Computed values

- InAlN2 [R-3m]: PBEsol (remark: doubtful) hole mass (harmonic mean over directions) 0.699 m_e
- delafossite copper(I) gallium oxide [R3̄m, #166], +3.6% uniaxial deformation along [0001]: MS2 (remark: doubtful) hole mass (harmonic mean over directions) 1.131 m_e